First-principles data

| Formula | Space group | Case | Method | Remark | Surface energy σ [J m-2] |
|---|---|---|---|---|---|
| BaMg3La2(110) surface | P4/mmm | 11.3-Å-thick slab | DFT (r2SCAN) | - | 0.66 |
| CoGa2Al6(010) surface | Immm | 11.9-Å-thick slab | hybrid DFT (HSE06) | doubtful: it includes the strain energy of another functional's geometry | 1.26 |
| ordered Ba0.5Ca1.5Ge(110) surface | Pmc2_1 | 13.0-Å-thick slab | hybrid DFT (HSE06) | - | 0.64 |
| Mg6CuZn(100) surface | I4/mmm | 4.4-Å-thick slab | DFT (r2SCAN) | - | 0.83 |
| Ti5Co6Cu(001) surface | Immm | 18.1-Å-thick slab | EAM (force field) | - | 1.77 |
| TaMo6(11-20) surface | R-3 | 17.6-Å-thick slab | hybrid DFT (HSE06) | doubtful: it includes the strain energy of another functional's geometry | 3.51 |
| ordered MgGe0.5Si0.5O3(010) surface | P2_1/c | 7.6-Å-thick slab | rigid-ion Morse (force field) | - | 1.85 |
| CuBiS2(10-10) surface | R-3m | 10.8-Å-thick slab | DFT (LDA) | doubtful: it includes the strain energy of another functional's geometry | 0.53 |
| Cu2Al | P-3m1 | (11-20) surface, 8.2 Å film | PET-OMAD-S (machine-learned potential) | - | 1.32 |
| LaNiGe(100) surface | P4/nmm | 8.4-Å-thick slab | BLYP | doubtful: it includes the strain energy of another functional's geometry | 0.73 |
| SrCuPtGe2(100) surface | I-4m2 | 12.9-Å-thick slab | hybrid DFT (HSE06) | doubtful: it includes the strain energy of another functional's geometry | 0.90 |
| Zn2VO4 | C2/m | (100) surface, 15.2 Å film | PET-OMat-S (machine-learned potential) | - | 0.46 |
| ZrWO4(110) surface | I4_1/amd | 7.0-Å-thick slab | r2SCAN+rVV10 | - | 1.46 |
| Ti2Ni2AlBi(110) surface | I-42d | 4.1-Å-thick slab | DFT (r2SCAN) | - | 1.70 |
| Fe4PtNi(110) surface | Pmmm | 6.2-Å-thick slab | HSE12s | doubtful: it includes the strain energy of another functional's geometry | 1.49 |
| La5GaSe4(100) surface | I4/m | 19.2-Å-thick slab | DFT (PBEsol) | - | 0.89 |